{"compound": "V₆Mn₅Ru", "space_group": "Immm", "method": "r²SCAN", "vanadium 3d occupation number per atom": 3.9, "V 3d-band center vs. E_F (occupied states) [eV]": -2.11, "manganese 3d occupation number per atom": 5.8, "Mn 3d-band center vs. E_F (occupied states) [eV]": -2.61, "ruthenium 4d occupation number per atom": 7.3, "Ru 4d-band center vs. E_F (occupied states) [eV]": -3.46}
{"compound": "FeV₃S₆", "space_group": "P6₃22", "method": "r²SCAN", "iron 3d occupation number per atom": 6.4, "Fe 3d-band center vs. E_F (occupied states) [eV]": -3.03, "vanadium 3d occupation number per atom": 3.9, "V 3d-band center vs. E_F (occupied states) [eV]": -2.43, "sulfur 3p occupation number per atom": 4.5, "S 3p-band center vs. E_F (occupied states) [eV]": -3.95}
{"compound": "La₃ScAs₅", "space_group": "P6₃/mcm", "method": "r²SCAN", "arsenic 4p occupation number per atom": 3.7, "As 4p-band center vs. E_F (occupied states) [eV]": -2.02}
{"compound": "YPd₄In₆", "space_group": "I4̄2m", "method": "r²SCAN", "yttrium 4d occupation number per atom": 1.9, "Y 4d-band center vs. E_F (occupied states) [eV]": -2.16, "palladium 4d occupation number per atom": 9.3, "Pd 4d-band center vs. E_F (occupied states) [eV]": -3.31, "indium 5s occupation number per atom": 1.2, "In 5s-band center vs. E_F (occupied states) [eV]": -5.46}
{"compound": "NiPtCu6", "space_group": "P4/mmm", "method": "r²SCAN", "nickel 3d occupation number per atom": 9.0, "Ni 3d-band center vs. E_F (occupied states) [eV]": -1.20, "platinum 5d occupation number per atom": 9.3, "Pt 5d-band center vs. E_F (occupied states) [eV]": -3.20, "copper 3d occupation number per atom": 9.8, "Cu 3d-band center vs. E_F (occupied states) [eV]": -2.66}
{"compound": "Ag₇MnF₁₂", "space_group": "P1̄", "method": "r2SCAN+U", "silver 4d occupation number per atom": 9.8, "Ag 4d-band center vs. E_F (occupied states) [eV]": -1.60, "manganese 3d occupation number per atom": 4.6, "Mn 3d-band center vs. E_F (occupied states) [eV]": -5.71, "fluorine 2p occupation number per atom": 5.6, "F 2p-band center vs. E_F (occupied states) [eV]": -4.29}
{"compound": "BaCa₆V₄O₁₇", "space_group": "R3̄m", "method": "r²SCAN", "barium 5p occupation number per atom": 5.9, "centre of gravity of the occupied Ba 5p states with respect to the top of the valence band [eV]": -11.43, "vanadium 3d occupation number per atom": 3.0, "centre of gravity of the occupied V 3d states with respect to the top of the valence band [eV]": -4.14, "oxygen 2p occupation number per atom": 5.0, "centre of gravity of the occupied O 2p states with respect to the top of the valence band [eV]": -2.95}
{"compound": "DyTl", "space_group": "Pm-3m", "method": "r²SCAN", "dysprosium 5d occupation number per atom": 2.1, "Dy 5d-band center vs. E_F (occupied states) [eV]": -2.15, "thallium 6s occupation number per atom": 1.3, "Tl 6s-band center vs. E_F (occupied states) [eV]": -7.09, "thallium 6p occupation number per atom": 2.1, "Tl 6p-band center vs. E_F (occupied states) [eV]": -2.14}
{"compound": "TiV2W5", "space_group": "I4/mmm", "method": "r²SCAN", "titanium 3d occupation number per atom": 2.9, "Ti 3d-band center vs. E_F (occupied states) [eV]": -1.58, "vanadium 3d occupation number per atom": 3.9, "V 3d-band center vs. E_F (occupied states) [eV]": -1.54, "tungsten 5d occupation number per atom": 5.0, "W 5d-band center vs. E_F (occupied states) [eV]": -2.27}
{"compound": "C38H24Co2N6O10", "space_group": "P-1", "method": "r2SCAN+rVV10", "carbon 2p occupation number per atom": 2.5, "centre of gravity of the occupied C 2p states with respect to the top of the valence band [eV]": -5.62, "oxygen 2p occupation number per atom": 4.7, "centre of gravity of the occupied O 2p states with respect to the top of the valence band [eV]": -4.12}
{"compound": "K₃NO₄", "space_group": "Pnma", "method": "r²SCAN", "potassium 3p occupation number per atom": 6.0, "centre of gravity of the occupied K 3p states with respect to the top of the valence band [eV]": -12.43, "nitrogen 2p occupation number per atom": 1.6, "centre of gravity of the occupied N 2p states with respect to the top of the valence band [eV]": -7.00, "oxygen 2p occupation number per atom": 4.7, "centre of gravity of the occupied O 2p states with respect to the top of the valence band [eV]": -2.00}
{"compound": "La₃CoAlS₇", "space_group": "P6₃", "method": "r²SCAN", "lanthanum 5d occupation number per atom": 1.7, "lanthanum 4f occupation number per atom": 0.2, "centre of gravity of the occupied La 4f states with respect to the top of the valence band [eV]": -1.71, "cobalt 3d occupation number per atom": 7.4, "centre of gravity of the occupied Co 3d states with respect to the top of the valence band [eV]": -2.47, "aluminum 3p occupation number per atom": 1.6}
{"compound": "La4Co3Ni", "space_group": "Pmm2", "method": "r²SCAN", "lanthanum 5d occupation number per atom": 2.3, "La 5d-band center vs. E_F (occupied states) [eV]": -1.71, "lanthanum 4f occupation number per atom": 0.2, "La 4f-band center vs. E_F (occupied states) [eV]": -1.40, "cobalt 3d occupation number per atom": 7.8, "Co 3d-band center vs. E_F (occupied states) [eV]": -2.04}
{"compound": "Cu3Ag", "space_group": "C2/m", "method": "r²SCAN", "copper 3d occupation number per atom": 9.8, "Cu 3d-band center vs. E_F (occupied states) [eV]": -2.79, "silver 4d occupation number per atom": 9.8, "Ag 4d-band center vs. E_F (occupied states) [eV]": -5.22}
{"compound": "Rb₄NaMn₃Br₁₂", "space_group": "Im3̄m", "method": "r2SCAN+U+rVV10", "rubidium 4p occupation number per atom": 6.0, "Rb 4p-band center vs. E_F (occupied states) [eV]": -9.94, "manganese 3d occupation number per atom": 5.2, "Mn 3d-band center vs. E_F (occupied states) [eV]": -3.88, "bromine 4p occupation number per atom": 5.6, "Br 4p-band center vs. E_F (occupied states) [eV]": -1.99}
{"compound": "MgZr4Pd5", "space_group": "P4/mmm", "method": "r²SCAN", "zirconium 4d occupation number per atom": 2.9, "Zr 4d-band center vs. E_F (occupied states) [eV]": -2.48, "palladium 4d occupation number per atom": 9.3, "Pd 4d-band center vs. E_F (occupied states) [eV]": -3.78}
{"compound": "Ti₄CN₂", "space_group": "Cmcm", "method": "r²SCAN", "titanium 3d occupation number per atom": 2.7, "Ti 3d-band center vs. E_F (occupied states) [eV]": -2.92, "carbon 2p occupation number per atom": 3.4, "C 2p-band center vs. E_F (occupied states) [eV]": -3.73, "nitrogen 2p occupation number per atom": 4.1, "N 2p-band center vs. E_F (occupied states) [eV]": -5.53}
{"compound": "Mg₆RuTe₂", "space_group": "P6̄2m", "method": "r²SCAN", "ruthenium 4d occupation number per atom": 8.3, "Ru 4d-band center vs. E_F (occupied states) [eV]": -1.34, "tellurium 5s occupation number per atom": 1.9, "Te 5s-band center vs. E_F (occupied states) [eV]": -11.82, "tellurium 5p occupation number per atom": 5.3, "Te 5p-band center vs. E_F (occupied states) [eV]": -3.46}
{"compound": "Cu4Zn3Al", "space_group": "I4/mmm", "method": "r²SCAN", "copper 3d occupation number per atom": 9.8, "Cu 3d-band center vs. E_F (occupied states) [eV]": -3.67, "zinc 3d occupation number per atom": 10, "Zn 3d-band center vs. E_F (occupied states) [eV]": -7.85, "aluminum 3p occupation number per atom": 3.2, "Al 3p-band center vs. E_F (occupied states) [eV]": -4.12}
{"compound": "TlInZrSe₃", "space_group": "P2₁/m", "method": "r2SCAN+rVV10", "zirconium 4d occupation number per atom": 2.6, "selenium 4p occupation number per atom": 4.6, "centre of gravity of the occupied Se 4p states with respect to the top of the valence band [eV]": -3.08}
{"compound": "K2Pd(CO3)2", "space_group": "C2/m", "method": "r²SCAN", "potassium 3p occupation number per atom": 6.0, "centre of gravity of the occupied K 3p states with respect to the top of the valence band [eV]": -12.12, "palladium 4d occupation number per atom": 8.6, "centre of gravity of the occupied Pd 4d states with respect to the top of the valence band [eV]": -1.75, "carbon 2p occupation number per atom": 1.4, "centre of gravity of the occupied C 2p states with respect to the top of the valence band [eV]": -6.80}
{"compound": "Ba₄AsSBr₂", "space_group": "P2/m", "method": "r2SCAN+rVV10", "sulfur 3p occupation number per atom": 5.4, "S 3p-band center vs. E_F (occupied states) [eV]": -3.99, "bromine 4p occupation number per atom": 5.8, "Br 4p-band center vs. E_F (occupied states) [eV]": -6.11}
{"compound": "Y₅MgRu₄", "space_group": "P4/mmm", "method": "r²SCAN", "yttrium 4d occupation number per atom": 2.1, "Y 4d-band center vs. E_F (occupied states) [eV]": -1.79, "ruthenium 4d occupation number per atom": 7.5, "Ru 4d-band center vs. E_F (occupied states) [eV]": -1.55}
{"compound": "LaHfNbIr₂", "space_group": "I4̄m2", "method": "r²SCAN", "niobium 4d occupation number per atom": 4.2, "Nb 4d-band center vs. E_F (occupied states) [eV]": -2.58, "iridium 5d occupation number per atom": 7.9, "Ir 5d-band center vs. E_F (occupied states) [eV]": -3.40}